formula & space group & case & theory & remark & result \\
\hline
4H-SiC & P6$_3$mc & S substitutional on C (SC), 4H polytype, charge +1, spin 1/2, on the hexagonal site of C, about Cs symmetry, nucleus: S with 4 Si at 2.18 to 2.31 Å, part of the defect, 2.31 Å from the atom with the most spin & DD-PBE0 on HSE06 geometries & the isotropic part lacks core polarization & isotropic ³³S hyperfine coupling a 52.6 MHz; axial ³³S hyperfine coupling b (A∥ = a + 2b) 1.42 MHz \\
third transition state in the aqueous oxidation of the Ga-As bond of Ga(OH)2(H2O)-AsH2 (a cluster model of GaAs) by HO2⁻ & - & 3 further explicit waters, etchant at 1 mol/L, multistep oxidation; at this point: Ga-O forms & ωB97M-V/SMD//B3LYP-D4 & - & Ga-As Wiberg bond order (bond to the leaving group) 0.64; intrinsic atomic orbital charge on the central Ga 1.10 e; intrinsic atomic orbital charge on the leaving As 0.83 e; Ga-O Wiberg bond order (forming bond) 0.14 \\
pristine α-Al$_2$O$_3$(0001) & - & ordered monolayer of the phosphonic acid C11H26NO3P (R-PO(OH)2 → RPO3H* + H*, R = 11-aminoundecyl, H* on a surface anion), molecular coverage 3.41 nm⁻², 2 per periodic cell & rev-vdW-DF2 & not checked against measurements; protons moved, so the layer isn't quite the equation's product; includes a rearrangement of the surface & reaction energy per molecule (from the uncoated surface and the gas, negative if favourable) -4.44 eV; reaction energy per area (from the uncoated surface and the gas, negative if favourable) -15.1 eV/nm² \\
atomic I adsorbed on Ru(0001) precovered with 1.3 dmbd per nm² & - & 1.59 nm² cell, dmbd: 2,3-dimethylbutadiene & RPBE//rev-vdW-DF2 & the same calculation in rev-vdW-DF2 missed its lab check on clean surfaces & adsorption energy (negative if bound) -2.80 eV \\
reaction Al(N(CH3)2)2(CH3)* → Al(N(CH3)2)(CH3)* + N(CH3)2* on Al-terminated D023-ZrAl3(110) & - & - & rev-vdW-DF2 & this method missed its lab check & activation barrier from the adsorbed reactant 0.60 eV; energy of the transition state relative to the gas-phase reactant -2.21 eV \\
interstitial O near the a-Al$_2$O$_3$/a-In$_3$GaZn$_2$O$_8$ interface & - & 3.6 Å into the amorphous Al2O3 from interface 1, bonded to 1 Al + 1 In + 1 O at charge +1, bonded to 3 Al at charge -2, Fermi level at the VBM of amorphous In3GaZn2O8, against O2 molecules & HSE06 & one site in one model; not checked against measurements & formation energy (charge 0) 1.35 eV; formation energy (charge -2) 4.93 eV \\
amorphous In-Zn oxide (In:Zn = 1:2) & - & Zn atom (bonded to 3 O; to 4 O without the defect; 1.59 Å from the defect) at an O vacancy with one H 2.9 Å away (charge -1; as H on metal; the missing O was bonded to 4 Zn; the metals nearest to the vacant site are Zn at 1.5 Å, Zn at 1.6 Å, Zn at 1.8 Å, Zn at 2.3 Å and Zn at 3.2 Å) & HSE06 on r²SCAN geometries & such values missed their lab check; a learned potential made the glass; it may ionize in a larger cell; metals trap two of the electrons, and in HSE06 such forms are almost never as stable as charge +1 & quadrupole coupling C_Q of ⁶⁷Zn -18.2 MHz \\
ordered GeSe$_{0.25}$S$_{0.75}$ & P-1 & interstitial Ti (Ti$_\text{i}$), ordered alloy & G0W0@r²SCAN + r²SCAN+rVV10 relaxation energies & a lower state may be missing; less sure for a partly filled d or f shell; a charge may not be stable; not converged with the cell's size; not checked against measurements & transition level above valence band (+4/+3) 0.28 eV \\
Janus monolayer Pb$_2$SeTe of SnS type with Pb–Se in the top sublayer and Pb–Te in the bottom sublayer & - & high-symmetry nonpolar form, at the FE lattice parameters & LDA & not checked against measurements; it has no polar well & energy relative to the polar form 0.02 meV per 4-atom cell \\
zinc-blende ZnS & - & Pt substitutional on Zn (PtZn) & HSE06 & spin-orbit coupling matters here, and is left out; less sure for a partly filled d or f shell; the host's gap may be too narrow & transition level above valence band (+1/0) 0.78 eV; transition level below conduction band (+1/0) 2.60 eV; transition level above valence band (0/-1) 1.95 eV; transition level below conduction band (0/-1) 1.43 eV; transition level above valence band (-1/-2) 2.92 eV; transition level below conduction band (-1/-2) 0.45 eV \\
C2H4 adsorbed on Ir(111) precovered with 5.8 N per nm² & - & 1.03 nm² cell & rev-vdW-DF2 & this method missed its lab check on clean surfaces & adsorption energy (negative if bound) -1.14 eV; change in adsorption energy from the clean surface (positive if weaker) 0.25 eV \\
Al(C$_2$H$_5$)$_2$* + NiCl$_2$* → Al(C$_2$H$_5$)$_2$Cl* + NiCl* on NiAl(100) (Al termination) & - & - & r²SCAN+rVV10//rev-vdW-DF2 & this method puts whole depositions too far uphill & reaction energy (each species adsorbed separately) 0.21 eV \\